beta-gallium sesquioxide, substitutional S on the O site paired with an O vacancy defect (S_{O}–Vac_{O}), charge +1, spin 1/2, on the O site with 3 Ga at a mean 1.91 Å and the O site with 3 Ga at a mean 1.91 Å, about C1 symmetry, nucleus: Ga with 3 O at 1.85 to 1.89 Å, with the most spin by r2SCAN on HSE06 geometries (remark: this charge is never the stable one; the isotropic part lacks core polarization; in a test radical the isotropic part was over 25% off the all-electron value) => Fermi contact term for ⁶⁹Ga 2155 MHz, axial hyperfine coupling constant b of ⁶⁹Ga (with A∥ = a + 2b) 62.4 MHz
wurtzite GaN in P63mc, Cd on Ga's site next to Mg on Ga's site, charge 0, spin 1, about Cs symmetry, nucleus: Ga with 4 N at 1.90 to 1.95 Å, 3.98 Å from the atom with the most spin, mean of 2 alike by r2SCAN on HSE06 geometries (remark: the isotropic part lacks core polarization; in a test radical the isotropic part was over 25% off the all-electron value) => Fermi contact term for ⁶⁹Ga -35.3 MHz, axial hyperfine coupling constant b of ⁶⁹Ga (with A∥ = a + 2b) 1.00 MHz
zinc-blende gallium monophosphide, substitutional Zn on the Ga site paired with a P vacancy defect (Zn_{Ga}–Vac_{P}), charge +1, spin 1/2, about C3v symmetry, nucleus: Ga with 3 P at 2.32 Å, with the most spin, mean of 3 alike by DD-PBE0 on HSE06 geometries (remark: this charge is never the stable one; the isotropic part lacks core polarization) => Fermi contact term for ⁶⁹Ga 117 MHz, axial hyperfine coupling constant b of ⁶⁹Ga (with A∥ = a + 2b) 36.3 MHz